Calculations on the In₂AlSb₃(112̄0) surface (space group P3m1) (slab thickness = 4.5 Å) with MACE-MPA-0 (machine-learned potential) yield a specific surface energy of 0.4 J/m2.
Calculations on the (010) surface of In2GaAl2As5 (space group Cm) (8.4 Å film) with PET-MAD-S 1.6 (machine-learned potential) yield a specific surface energy of 0.7 J/m2.
Calculations on the AlBN₂(112̄0) surface (space group P3m1) (slab thickness = 4.3 Å) with MACE-MPA-0 (machine-learned potential) yield a specific surface energy of 1.1 J/m2.
Calculations on the ordered W₀.₇₅Mo₀.₂₅Si₂(010) surface (space group Immm) (slab thickness = 3.9 Å) with PET-MAD-S 1.6 (machine-learned potential) yield a specific surface energy of 2.1 J/m2.
With CHGNet 0.3.0 (machine-learned potential), we obtain for the Li₂PdO₂(010) surface (space group Immm) (slab thickness = 5.7 Å) a specific surface energy of 0.4 J/m2.
With PET-MAD-S 1.6 (machine-learned potential), we obtain for the ordered PbS₀.₇₅Se₀.₂₅(101̄0) surface (space group R3̄m) (slab thickness = 6.2 Å) a specific surface energy of 0.4 J/m2.
With PET-OMat-S (machine-learned potential), we obtain for a (112̄0)-oriented surface of TaAs (tantalum arsenide) (space group P6̄m2) (slab thickness = 10.1 Å) a specific surface energy of 1.7 J/m2.
Calculations on the InNbSi₂(112̄0) surface (space group R3m) (slab thickness = 3.4 Å) with PBEsol yield a specific surface energy of 1.1 J/m2.